Formula, Symmetry, Case, Functional, Spread of the adsorption energy of N over BEEF-vdW's ensemble [eV]
tetragonal ThRu2SiP, P4/mmm, (001) facet, the study of adsorption in BEEF-vdW (on RPBE's structures), 0.23